β-Si3N4 [P63/m], interstitial Pt, charge -2, atom: Si with 4 N at 1.77 to 1.85 Å and 1 Pt at 2.47 Å, 2.5 Å from the defect
functional: HSE06 ΔSCF on r²SCAN geometries
remark: such values missed their lab check; the frozen core may make Si's shifts 10 to 20% too large
core-level Si 2p binding-energy shift (relative to the perfect crystal): -1.29 eV

amorphous InGaZnO4, H atom (neighbours Zn at 1.58 Å (which has 3 O), Zn at 1.74 Å (4 O); nearest O at 2.48 and 2.63 Å) at interstitial H (charge -1; as H on metal; nearest metals Zn at 1.6 Å, Zn at 1.7 Å, Zn at 3.0 Å, Ga at 3.1 Å and Zn at 3.2 Å)
functional: HSE06 on r²SCAN geometries
remark: such values missed their lab check, which had only other elements; a learned potential made the glass; usually not the lowest form at this charge
quadrupole coupling C_Q of ²H: 0.080 MHz
field-gradient asymmetry η: 0.27

low quartz (SiO2), vacancy–F defect pair (Vac_O–F_O), charge 0, spin 1/2, about C1 symmetry, nucleus: Si with 3 O at 1.62 to 1.63 Å and 1 Si at 2.40 Å, 2.4 Å from the atom with the most spin
functional: DD-PBE0 on HSE06 geometries
net spin on the atom (in its Voronoi cell): 0.107 electrons

amorphous Ga-Zn oxide (Ga:Zn = 1:2), Ga atom (neighbours O at 1.83, 1.83, 1.84 and 1.88 Å; nearest metal Zn at 3.06 Å; 2.4 Å from the defect) at interstitial H (charge +1; as a hydroxyl; nearest metals Ga at 2.4 Å, Zn at 2.5 Å, Zn at 2.5 Å, Zn at 2.6 Å and Zn at 2.8 Å)
functional: HSE06 ΔSCF on r²SCAN geometries
remark: not checked against measurements; a learned potential made the glass; includes a lasting rearrangement of the glass; without the cell's charged background, about 0.2 eV higher per unit of positive charge
core-level Ga 2p binding-energy shift (relative to its element's mean in the defect-free film): 0.47 eV